Rb4Na3LiCa8I24 (Cm, monoclinic)
functional: r2SCAN+rVV10
density: 3.68 g/cc
energy of cohesion: 3.25 eV per atom

Sr2(CN2)F2 (P-3m1, trigonal)
functional: r2SCAN+rVV10
density: 3.62 g/cc
formation energy with respect to competing phases: 9 meV atom⁻¹
energy of cohesion: 5.69 eV per atom